Nb5VIrAu (space group Pmm2) was studied in DFT-r2SCAN, where its mean Nb–neighbor distance (14 nearest neighbors) equals 2.979 Å.

SnC7 (space group P-43m) was studied in RPA@r²SCAN, where its formation energy per atom equals 1.30 eV per atom.